DFT results

Compound; System; Method; Remark; DOS at the Fermi level in cation layer 1 [per eV per cation]; DOS at the Fermi level in cation layer 2 [per eV per cation]; DOS at the Fermi level in cation layer 3 [per eV per cation]; DOS at the Fermi level in cation layer 4 [per eV per cation]; DOS at the Fermi level in cation layer 5 [per eV per cation]; DOS at the Fermi level in cation layer 6 [per eV per cation]
MFM capacitor at V = 0 (film: Pca21 HfO2 (111), both electrodes: Ru (0001)); 6 cation planes thick, hcp Ru strained to fit the film, abrupt single-domain model, polarization counted from cubic fluorite, polarized from bottom to top, with one O vacancy just above cation plane 1 from the bottom (by its place in the cubic fluorite), on a site that is threefold in the bulk, one per 45 Å², neutral cell, planes counted from the interface that the polarization points away from; r2SCAN+rVV10; "not checked against measurements; the vacancy moved to another sort of site, and these values are for that one"; 0.13; 0.0070; 0.00032; 0.00035; 0.0065; 0.14